DFT results

PET-MAD-S 1.6+D3(BJ) (machine-learned potential) gives the beryllium mercury zinc telluride BeHg₂ZnTe₄ (#115) a shear modulus (Hill average) of 19.61 GPa, a Young's modulus (Hill average) of 51.74 GPa, an elastic constant C11 of 76.90 GPa, an elastic constant C12 of 23.96 GPa, an elastic constant C13 of 40.27 GPa and an elastic constant C33 of 67.73 GPa.

PET-MAD-S 1.6 (machine-learned potential) predicts that the silver cadmium gallium telluride AgCd₂GaTe₄ (#6) has a shear modulus (Hill average) of 11.12 GPa, a Young's modulus (Hill average) of 30.48 GPa, a Poisson's ratio (Hill average) of 0.371, a longitudinal speed of sound in a polycrystal of 3.087 km/s, a transverse speed of sound in a polycrystal of 1.398 km/s and an elastic Debye temperature of 145.8 K.

MACE-MPA-0 (machine-learned potential) predicts that MgCdZn4Te6 (Cm) has a shear modulus (Hill average) of 17.49 GPa, a Young's modulus (Hill average) of 46.13 GPa, a Poisson's ratio (Hill average) of 0.319, a longitudinal speed of sound in a polycrystal of 3.599 km/s, a transverse speed of sound in a polycrystal of 1.857 km/s and an elastic Debye temperature of 195.5 K.

MEAM (force field) predicts that CrCo₂Ni₉ intermetallic (#123) has a shear modulus (Hill average) of 88.03 GPa, a Young's modulus (Hill average) of 229.2 GPa, an elastic constant C11 of 263.9 GPa, an elastic constant C12 of 157.6 GPa, an elastic constant C13 of 157.3 GPa and an elastic constant C33 of 261.4 GPa.

SevenNet-l3i5 (machine-learned potential) gives Co₄Cu₃Ni intermetallic (#71) a shear modulus (Hill average) of 73.09 GPa, a Young's modulus (Hill average) of 197.6 GPa, a Poisson's ratio (Hill average) of 0.352, a longitudinal speed of sound in a polycrystal of 5.981 km/s, a transverse speed of sound in a polycrystal of 2.858 km/s and an elastic Debye temperature of 427.0 K.

PET-OMat-S+D3(BJ) (machine-learned potential) gives Cd₃Hg₃S₂Te₄ (#6) a shear modulus (Hill average) of 12.63 GPa, a Young's modulus (Hill average) of 34.51 GPa, a Poisson's ratio (Hill average) of 0.366, a longitudinal speed of sound in a polycrystal of 3.008 km/s, a transverse speed of sound in a polycrystal of 1.383 km/s and an elastic Debye temperature of 146.6 K.

MACE-MPA-0 (machine-learned potential) gives B₄C₂Ni₃RhY₂ (#21) a shear modulus (Hill average) of 70.90 GPa, a Young's modulus (Hill average) of 187.0 GPa, a Poisson's ratio (Hill average) of 0.319, a longitudinal speed of sound in a polycrystal of 6.441 km/s, a transverse speed of sound in a polycrystal of 3.323 km/s and an elastic Debye temperature of 493.7 K.

SevenNet-l3i5 (machine-learned potential) predicts that Mg4SSe2Te (C2) has a shear modulus (Hill average) of 16.58 GPa, a Young's modulus (Hill average) of 43.92 GPa, a highest zone-centre vibration of the computed cell of 333.8 cm⁻¹, an energy relative to the P-4m2 order of -0.386 meV/atom, a Poisson's ratio (Hill average) of 0.324 and a longitudinal speed of sound in a polycrystal of 4.516 km/s.

DFT (PBEsol) gives FeHO₃Sr₂ (#71) (remark: doubtful) a shear modulus (Hill average) of 68.39 GPa, a Young's modulus (Hill average) of 171.5 GPa, a Poisson's ratio (Hill average) of 0.254, a longitudinal speed of sound in a polycrystal of 6.120 km/s, a transverse speed of sound in a polycrystal of 3.515 km/s and an elastic Debye temperature of 507.7 K.

MACE-MPA-0 (machine-learned potential) gives the sodium bismuth tantalum oxide NaBi₂TaO₆ (#146) (R3 site ordering, fraction of unlike pairs = 50%) a shear modulus (Hill average) of 33.71 GPa, a Young's modulus (Hill average) of 88.61 GPa, an elastic constant C11 of 156.9 GPa, an elastic constant C12 of 82.41 GPa, an elastic constant C13 of 49.66 GPa and an elastic constant C33 of 87.28 GPa.

PET-MAD-S 1.6 (machine-learned potential) gives Ag₂AsCuTe₄ (#82) a shear modulus (Hill average) of 12.74 GPa, a Young's modulus (Hill average) of 34.93 GPa, an elastic constant C11 of 57.76 GPa, an elastic constant C12 of 42.69 GPa, an elastic constant C13 of 39.12 GPa and an elastic constant C33 of 50.20 GPa.

MACE-MPA-0 (machine-learned potential) predicts that NbFeNi intermetallic (#28) has a shear modulus (Hill average) of 65.83 GPa, a Young's modulus (Hill average) of 175.3 GPa, a Poisson's ratio (Hill average) of 0.331, a longitudinal speed of sound in a polycrystal of 5.485 km/s, a transverse speed of sound in a polycrystal of 2.756 km/s and an elastic Debye temperature of 388.9 K.

MACE-MPA-0 (machine-learned potential) gives the scandium tin oxide ScSnO (#129) a shear modulus (Hill average) of 29.08 GPa, a Young's modulus (Hill average) of 75.01 GPa, an elastic constant C11 of 111.9 GPa, an elastic constant C12 of 36.76 GPa, an elastic constant C13 of 34.89 GPa and an elastic constant C33 of 99.17 GPa.

PET-OMat-S (machine-learned potential) predicts that the tin magnesium sulfide Sn₃MgS₄ (#221) has a shear modulus (Hill average) of 28.69 GPa, a Young's modulus (Hill average) of 74.28 GPa, an elastic constant C11 of 136.0 GPa, an elastic constant C12 of 22.32 GPa, an elastic constant C44 of 17.47 GPa and a Poisson's ratio (Hill average) of 0.294.

PET-OMat-S (machine-learned potential) gives W₃Ru₄Ti intermetallic (#139) a shear modulus (Hill average) of 80.91 GPa, a Young's modulus (Hill average) of 220.3 GPa, an elastic constant C11 of 339.6 GPa, an elastic constant C12 of 208.8 GPa, an elastic constant C13 of 238.7 GPa and an elastic constant C33 of 335.9 GPa.

DFT (LDA) predicts that Ta₂Pt₂AlIn intermetallic (#115) has a shear modulus (Hill average) of 80.44 GPa, a Young's modulus (Hill average) of 211.8 GPa, an elastic constant C11 of 308.3 GPa, an elastic constant C12 of 119.1 GPa and an elastic constant C13 of 150.1 GPa.